interstitial-type H defect near the boundary of non-crystalline La2O3 on non-crystalline SiO2, at a depth of 3.1 Å in amorphous La2O3 from interface 1, bonded to 1 La + 1 O for q = +1 and to 3 La for q = -1 | HSE06 (remark: one site in one model; shallow levels aren't counted) | stable defect charge at EF − EV = 0, with EV that of a-La2O3 1 e | stable charge state at the CBM of amorphous La2O3 -1 e